First-principles data

r2SCAN gives tetragonal magnesium tin nitride [I-42d] a shear modulus μ of 64.6 GPa, a tensile modulus of 167 GPa, a Poisson's ratio (μ) of 0.29, a density of 5.09 g/cm³, a K of 133 GPa and a universal anisotropy of 1.6. r2SCAN gives monoclinic AuFeSb4 [P2/m] an elastic stiffness constant C11 of 113 GPa, an elastic stiffness constant C12 of 71.8 GPa, an elastic stiffness constant C13 of 50.5 GPa, an elastic stiffness constant C22 of 102 GPa, an elastic stiffness constant C23 of 31.5 GPa and an elastic stiffness constant C33 of 168 GPa.